Calculated properties

Compound & Symmetry & System & Theory & Result & experimental value \\
\hline
CaHfN$_2$ (10$\bar{1}$4) & R$\bar{3}$m & - & DFT (r2SCAN) & E$_{vac}$ − E$_{VBM}$ 3.41 eV & - \\
Co$_2$InMg$_2$ & P4/mbm & gap: own, wavelength: 365, period: 100, width: 30, height: 150 & r2SCAN with the gap of VASP's r2SCAN, with independent particles & thin-film refractive index (n) at λ = 365 nm 2.20; thin-film extinction coefficient (k) at λ = 365 nm 3.31 & - \\
tetragonal perovskite O$_3$SnSr & - & - & DFT (r2SCAN) & density 6.38 g/cc; decomposition energy (negative if stable) 7 meV per atom; cohesive energy (E$_{coh}$) 5.19 eV per atom & O3SnSr (orthorhombic, Pnma): density = 6.56 g/cm³ (powder, X-ray density) \\
AsPSnZn & I2$_1$2$_1$2$_1$ & - & r2SCAN+rVV10 & computed energy band gap 0.78 eV & - \\
O$_5$RaTi$_2$ & C2 & - & Boltzmann equation in r2SCAN & r2SCAN BTE mode-averaged phonon linewidth normalized by frequency at 300 K 8.04 % & - \\
HgBeTe2 & I-42d & - & r2SCAN+rVV10 & density 6.94 g/cc; decomposition energy (negative if stable) 13 meV per atom; cohesive energy (E$_{coh}$) 2.69 eV per atom & - \\
Ge$_3$LiSbTe$_5$ & R3m & - & r2SCAN+rVV10 & density 5.96 g/cc; decomposition energy (negative if stable) 33 meV per atom; cohesive energy (E$_{coh}$) 3.11 eV per atom & - \\
LiNiBe4 & F-43m & - & PBEsol with the coupling to phonons & Sommerfeld coefficient 8.23 mJ/(mol K²) & - \\